Simulation summary

crystal, symmetry, functional, remark, mixing energy relative to Ta2NbTe6 and V2NbTe6 in the C2/m structure [meV/atom]
TaVNbTe6, Cm, revPBE, doubtful: it includes the strain energy of another functional's geometry, 1.529